Calculated properties

[r2SCAN+U] monoclinic BaCrF5 (C2/c, monoclinic): largest spin moment within a sphere = 2.38 μB, mean spin splitting in the top 1 eV of filled states = 0.010 eV, mean spin splitting in the bottom 1 eV of empty states = 0.002 eV, best other order less best altermagnet = 0.0 meV per magnetic atom
[r2SCAN+U+rVV10 shifted to the HSE06 gap] triclinic C4H12Cu3Mo2N2O10 (P-1, triclinic): refractive index at 589 nm (at 26° from a) = 1.92, refractive index at 589 nm (at 20° from b) = 1.96, refractive index at 589 nm (at 16° from c) = 2.01
[r2SCAN+rVV10] tetragonal MgAl2Se4 (I-42m, tetragonal): electron effective mass = 0.24 electron masses
[r2SCAN+rVV10 shifted to the HSE06 gap] monoclinic K4(O2)Br3 (C2/c, monoclinic): refractive index at long wavelengths = 1.54, electronic permittivity = 2.38, refractive index at 589 nm = 1.56, birefringence at long wavelengths = 0.027, birefringence at 589 nm = 0.029, Abbe number = 46
[DFT-r2SCAN] tetragonal V4WIr5 (P4/mmm, tetragonal): magnetisation = 0.14 T, spin polarisation at Fermi level = -1 %
[DFT-r2SCAN] hexagonal ErFe6Ge6 (P6/mmm, hexagonal): interband ε2 (3 eV) = 16, interband ε2 (5 eV) = 13
[DFT-r2SCAN] rhombohedral BaSr(SeO3)2 (R-3, rhombohedral): electron mass (in the ab plane) = 1.9 m_e, electron mass (along c) = 5.4 m_e
[DFT-r2SCAN] monoclinic Sr3Rh2Sn4 (C2/m, monoclinic): states at Fermi level with spin-orbit coupling = 0.56 per eV per atom